First-principles data

hydroxylated anatase TiO2(001) surface (4.7 terminal OH/nm²), surface O atom (bonded to Ti, and to Ti of the adsorbate; accepting an H bond from O; 0.1 Å above the adsorbate-free surface's top heavy atom) beside the adsorbed product of the step O-H* + Ti(NEt2)4 → O-Ti(NEt2)3* + HNEt2, coverage = 0.78/nm2 by HSE06 ΔSCF on r2SCAN+rVV10 geometries (remark: its lab check passed, but had no case like this; the real surface's full reconstruction is left out; the product may have lower forms) -> core-level O 1s binding energy (from the vacuum level of the adsorbate-free surface, calibrated to one measured line) 535.58 eV, core-level O 1s binding-energy shift (relative to the substrate's own line) -0.17 eV
(0001)-oriented hexagonal La2O3 with a hydroxylated surface carrying 10.0 OH sites per nm², surface O atom (bonded to 2 La, and to Si of the adsorbate; 0.1 Å above the adsorbate-free surface's top heavy atom) beside reacted SiCl4 (split into Cl3Si (on O) and Cl (on La)), coverage = 0.83/nm2 by HSE06 ΔSCF on r2SCAN+rVV10 geometries (remark: its lab check passed, but had no case like this; one of several forms of this termination; the surface is metastable, as it has a lower form; other products may be lower; a little less sure, as it converged slowly) -> core-level O 1s binding energy (from the vacuum level of the adsorbate-free surface, calibrated to one measured line) 534.21 eV
bare a-Al2O3, surface O atom (bonded to 2 Al, and to C of the adsorbate; 0.1 Å above the adsorbate-free surface's top heavy atom) beside intact adsorbed acetylacetone (enol), coverage = 0.90/nm2 by r2SCAN ΔSCF on r2SCAN+rVV10 geometries (remark: one small patch, and a learned potential made the glass; at best metastable, as a reacted form is lower) -> core-level O 1s binding energy (from the vacuum level of the adsorbate-free surface, calibrated to one measured line) 538.13 eV, core-level O 1s binding-energy shift (relative to the substrate's own line) 1.26 eV, initial-state part of the O 1s shift (relative to the substrate's own line) 1.02 eV, final-state (screening) part of the O 1s shift (relative to the substrate's own line) 0.24 eV
non-crystalline HfO2 carrying 6.7 fluorine atoms per nm² of surface, surface O atom (bonded to 3 Hf, and to In of the adsorbate; 3.2 Å below the adsorbate-free surface's top heavy atom) beside intact adsorbed InMe3, coverage = 0.84/nm2 by HSE06 ΔSCF on r2SCAN+rVV10 geometries (remark: its lab check passed, but had no case like this; one small patch, and a learned potential made the glass; the surface is metastable, as it has a lower form) -> core-level O 1s binding energy (from the vacuum level of the adsorbate-free surface, calibrated to one measured line) 536.17 eV, core-level O 1s binding-energy shift (relative to the substrate's own line) 0.55 eV
β-Si3N4(0001) with 6.0 F and 6.0 NH per nm², O atom (bonded to C and Al; accepting an H bond from N) of intact adsorbed AlMe2(OiPr), coverage 0.67 per nm² by PBEsol ΔSCF on r2SCAN+rVV10 geometries (remark: its lab check passed, but had no case like this; at best metastable, as a reacted form is lower) -> core-level O 1s binding energy (from the vacuum level of the adsorbate-free surface, calibrated to one measured line) 535.90 eV
m-HfO2(001) between two Ti3AlC(001) contacts, O atom (bonded to 3 Hf at 2.01 to 2.12 Å; 2.9 Å from the defect's centre; 3.4 Å into the monoclinic HfO2(001) from the electrode's outer plane) at N on O's site (1.7 Å into the monoclinic HfO2(001) from the electrode's outer plane) in a stack by LAK ΔSCF on r2SCAN geometries (remark: atoms' shifts narrowly missed their lab check; one small model of the interface; atoms move off their sites; the stack's own moments are left out; the oxide's binding energies are probably too high) -> core-level O 1s binding energy (from the Fermi level, calibrated to one measured line) 531.12 eV
(2×2) phase of fcc-site O on Ir(111) at 1/4 ML coverage, surface O atom (bonded to Ir, and to Ti of the adsorbate; 0.8 Å above the adsorbate-free surface's top heavy atom) beside intact adsorbed TiBr4, coverage = 0.98/nm2 by PBEsol ΔSCF on r2SCAN+rVV10 geometries (remark: its lab check passed, but had no case like this; at best metastable, as a reacted form is lower; a bond of the surface opens) -> core-level O 1s binding energy (from the Fermi level, calibrated to one measured line) 529.96 eV
silanol-terminated SiO2 (α-cristobalite, (101) face) with 4.9 single ≡Si–OH sites per nm², O atom (in GeH3O3; bonded to 2 O) of the adsorbed product of the step O-GeH3* + O3 → O-GeH2(OOOH)* (earlier: Ge2H6 binds at O-H and loses GeH3 as GeH4; GeH3 = germyl), coverage = 0.61/nm2 by HSE06 ΔSCF on r2SCAN+rVV10 geometries (remark: its lab check passed, but had no case like this; the product may have lower forms; less sure, as electrons probably drifted into a level that the hole pulls down) -> core-level O 1s binding energy (from the vacuum level of the adsorbate-free surface, calibrated to one measured line) 541.07 eV, core-level O 1s binding-energy shift (relative to the substrate's own line) 3.12 eV
clean wurtzite ZnO(10-10), surface O atom (bonded to H and 3 Zn; level with the adsorbate-free surface's top heavy atom) beside reacted HBr (split into Br (on Zn) and H (on O)), coverage = 0.75/nm2 by HSE06 ΔSCF on r2SCAN+rVV10 geometries (remark: its lab check passed, but had no case like this; other products may be lower) -> core-level O 1s binding energy (from the vacuum level of the adsorbate-free surface, calibrated to one measured line) 537.52 eV, core-level O 1s binding-energy shift (relative to the substrate's own line) 2.15 eV
bare θ-TaN(0001), ending in Ta, O atom (in C6MoO6; bonded to C; one of 2 alike) of reacted Mo(CO)6 (split into C5MoO5 (on Ta) and CO (on Ta)), coverage = 1.12/nm2 by r2SCAN ΔSCF on r2SCAN+rVV10 geometries (remark: its lab check passed, but had no case like this; the surface is metastable, as it has a lower form; other products may be lower; a charge-transfer final state, so the main line may lie higher) -> core-level O 1s binding energy (from the Fermi level, calibrated to one measured line) 532.68 eV
hydroxylated monoclinic ZrO2(-111), with 4.5 bridging OH per nm², O atom (bonded to H and O, and to Zr of the surface; donating an H bond to O) of intact adsorbed H2O2, coverage 0.75 per nm² by HSE06 ΔSCF on r2SCAN+rVV10 geometries (remark: its lab check passed, but had no case like this; at best metastable, as a reacted form is lower; a bond of the surface opens; less sure, as electrons probably drifted into a level that the hole pulls down) -> core-level O 1s binding energy (from the vacuum level of the adsorbate-free surface, calibrated to one measured line) 538.09 eV, core-level O 1s binding-energy shift (relative to the substrate's own line) 3.45 eV
Si(100)-(2×1), with one OH and one H on each dimer, and every OH on the same side of the row, O atom (bonded to C and Ti; one of 4 alike) of intact adsorbed Ti(OMe)4, coverage 0.85 per nm² by HSE06 ΔSCF on r2SCAN+rVV10 geometries (remark: its lab check passed, but had no case like this; the surface is metastable, as it has a lower form; at best metastable, as a reacted form is lower) -> core-level O 1s binding energy (from the vacuum level of the adsorbate-free surface, calibrated to one measured line) 535.68 eV
bare In0.5Ga0.5As (110) substrate, O atom (bonded to As and 2 Ga of the surface) of reacted O3 (split into O2 (on As and Ga) and O (on As and Ga)), coverage = 0.69/nm2 by PBEsol ΔSCF on r2SCAN+rVV10 geometries (remark: its lab check passed, but had no case like this; the alloy is an ordered stand-in; other products may be lower) -> core-level O 1s binding energy (from the vacuum level of the adsorbate-free surface, calibrated to one measured line) 535.61 eV
dimerized (100) face of Si0.5Ge0.5, each dimer carrying OH on its silicon atom and H on its germanium atom, with the OH groups zigzagging from side to side along the row, surface O atom (bonded to Si, and to Zn of the adsorbate; level with the adsorbate-free surface's top heavy atom) beside the adsorbed product of the step O-H* + ZnEt2 → O-ZnEt* + C2H6, coverage = 0.82/nm2 by HSE06 ΔSCF on r2SCAN+rVV10 geometries (remark: its lab check passed, but had no case like this; one random arrangement of the alloy; the product may have lower forms) -> core-level O 1s binding energy (from the vacuum level of the adsorbate-free surface, calibrated to one measured line) 534.93 eV
Ge(100)-(2×1), with one OH and one H on each dimer, and every OH on the same side of the row, surface O atom (bonded to H, and to Si of the adsorbate; donating an H bond to O; 0.2 Å above the adsorbate-free surface's top heavy atom) beside reacted SiHCl3 (split into Cl3HOSi (with OH from the slab, with no bond to the surface) and H (on Ge)), coverage 0.78 per nm² by HSE06 ΔSCF on r2SCAN+rVV10 geometries (remark: its lab check passed, but had no case like this; other products may be lower) -> core-level O 1s binding energy (from the vacuum level of the adsorbate-free surface, calibrated to one measured line) 536.93 eV
clean bixbyite In2O3(111) surface, surface O atom (bonded to 3 In, and to Xe of the adsorbate; 0.1 Å above the adsorbate-free surface's top heavy atom) beside reacted XeF2 (split into FXe (on O) and F (on In)), coverage = 0.56/nm2 by r2SCAN ΔSCF on r2SCAN+rVV10 geometries (remark: its lab check passed, but had no case like this; other products may be lower) -> core-level O 1s binding energy (from the vacuum level of the adsorbate-free surface, calibrated to one measured line) 535.92 eV, core-level O 1s binding-energy shift (relative to the substrate's own line) 0.98 eV, initial-state part of the O 1s shift (relative to the substrate's own line) 0.94 eV, final-state (screening) part of the O 1s shift (relative to the substrate's own line) 0.04 eV
clean Pd(111) surface, O atom (bonded to Mo, and to Pd of the surface) of intact adsorbed MoO2Cl2, coverage = 0.95/nm2 by RPBE ΔSCF on r2SCAN+rVV10 geometries (remark: its lab check passed, but had no case like this; at best metastable, as a reacted form is lower) -> core-level O 1s binding energy (from the Fermi level, calibrated to one measured line) 529.83 eV
clean Cu(111) surface, O atom (bonded to C; O-C 1.16 Å; one of 3 alike) of intact adsorbed Ni(CO)4, coverage = 1.14/nm2 by r2SCAN ΔSCF on r2SCAN+rVV10 geometries (remark: its lab check passed, but had no case like this) -> core-level O 1s binding energy (from the Fermi level, calibrated to one measured line) 531.86 eV
Ru(0001) with one hcp-bound O atom per four top-layer Ru atoms (2×2 periodicity), O atom (bonded to C and Hf, and to Ru of the surface; one of 2 alike) of intact adsorbed Hf(OtBu)4, coverage = 0.57/nm2 by RPBE ΔSCF on r2SCAN+rVV10 geometries (remark: its lab check passed, but had no case like this; a bond of the surface opens) -> core-level O 1s binding energy (from the Fermi level, calibrated to one measured line) 530.29 eV
TiN(111) slab capped by a complete O plane in place of the next N plane, with one O–H bond per three capping O atoms, surface O atom (bonded to 3 Ti; 0.2 Å below the adsorbate-free surface's top heavy atom) beside the adsorbed product of the step O-H* + AlMe3 → O-AlMe2* + CH4, coverage = 1.08/nm2 by r2SCAN ΔSCF on r2SCAN+rVV10 geometries (remark: its lab check passed, but had no case like this; an idealized termination; the product may have lower forms) -> core-level O 1s binding energy (from the Fermi level, calibrated to one measured line) 530.10 eV
amorphous InGaZnO4 with 6.9 OH groups/nm², surface O atom (bonded to Zn and Ga, and to Sn of the adsorbate; 0.5 Å below the adsorbate-free surface's top heavy atom) beside the adsorbed product of the step O-SnMe(NMe2)2* + H2O → O-SnMe(NMe2)(OH)* + HNMe2 (earlier: SnMe(NMe2)3 binds at O-H and loses NMe2 as HNMe2), coverage = 0.86/nm2 by PBEsol ΔSCF on r2SCAN+rVV10 geometries (remark: its lab check passed, but had no case like this; one small patch, and a learned potential made the glass; the surface is metastable, as it has a lower form; the product may have lower forms) -> core-level O 1s binding energy (from the vacuum level of the adsorbate-free surface, calibrated to one measured line) 535.08 eV, core-level O 1s binding-energy shift (relative to the substrate's own line) 0.43 eV
monoclinic HfO2(010) with platinum(111) top and bottom electrodes, O atom (bonded to 3 Hf at 1.98 to 2.17 Å; 3.7 Å from the defect's centre; 4.4 Å into the monoclinic HfO2(010) from the electrode's outer plane) at C on O's site (1.3 Å outside the electrode's outer plane) in a stack by LAK ΔSCF on r2SCAN geometries (remark: atoms' shifts narrowly missed their lab check; one small model of the interface; atoms move off their sites; the oxide's binding energies are probably too high) -> core-level O 1s binding energy (from the Fermi level, calibrated to one measured line) 530.16 eV
hydroxylated (010) surface of β-Ga2O3 with OH densities of 5.8 nm⁻² (terminal) and 5.8 nm⁻² (bridging), surface O atom (bonded to 2 Ga, and to Si of the adsorbate; 0.6 Å below the adsorbate-free surface's top heavy atom) beside the adsorbed product of the step O-H* + Si2Cl6 → O-Si(SiCl3)Cl2* + HCl (SiCl3 = trichlorosilyl), coverage = 0.73/nm2 by r2SCAN ΔSCF on r2SCAN+rVV10 geometries (remark: its lab check passed, but had no case like this; the product may have lower forms) -> core-level O 1s binding energy (from the vacuum level of the adsorbate-free surface, calibrated to one measured line) 536.25 eV, core-level O 1s binding-energy shift (relative to the substrate's own line) 0.51 eV, initial-state part of the O 1s shift (relative to the substrate's own line) 0.19 eV, final-state (screening) part of the O 1s shift (relative to the substrate's own line) 0.32 eV
clean Al(111) surface, O atom (in CO; bonded to C) of the adsorbed product of the step CoCp(CO)2 → Co(C5H5)(CO)* + CO*, coverage = 0.91/nm2 by RPBE ΔSCF on r2SCAN+rVV10 geometries (remark: its lab check passed, but had no case like this; the product may have lower forms) -> core-level O 1s binding energy (from the Fermi level, calibrated to one measured line) 532.53 eV